According to PBEsol at r²SCAN's lattice, interstitial H next to interstitial N in diamond cubic Si (space group Fd-3m) (charge 0, C1 symmetry, local vibrational mode: the 2nd highest of 4, a bend or wag of H across its bond to N) (remark: the structure may be metastable in r2SCAN) has a harmonic vibrational frequency (64-site supercell, single k-point) of 1170 cm⁻¹.